First-principles data

formula	symmetry	system	functional	result
Hf$_{4}$SiC$_{2}$	No. 63	-	DFT (r2SCAN)	volume per atom 15.4 Å³ per atom
Sc$_{6}$GeTe$_{5}$	No. 12	-	DFT (r2SCAN)	modulus of rigidity (G) 38 GPa; Young's modulus E 95 GPa
Si$_{3}$As$_{2}$H$_{6}$	No. 217	-	DFT (r2SCAN)	net magnetic moment μ 0.00 μ_B/atom
Y$_{8}$Ir	No. 164	-	DFT (PBEsol)	calculated density 5.54 g cm⁻³; DOS at the Fermi level 1.62 per eV per atom
V14Mo14O76Te	P1	-	r2SCAN+rVV10	E$_{f}$ -2.18 eV per atom
Ge$_{10}$Se$_{17}$F$_{6}$	No. 5	-	hybrid DFT (HSE06)	calculated smallest direct band-gap energy E$_{g}$,dir 2.37 eV
(H$_{2}$S)(As$_{4}$S$_{4}$)	No. 2	ISPIN = 1	r2SCAN+rVV10	calculated density 3.12 g cm⁻³; E$_{coh}$ per atom 3.09 eV per atom
BeWN$_{2}$	No. 186	-	r2SCAN+rVV10	calculated density 10.38 g cm⁻³; decomposition energy (negative if stable) -101 meV per atom; E$_{coh}$ per atom 6.43 eV per atom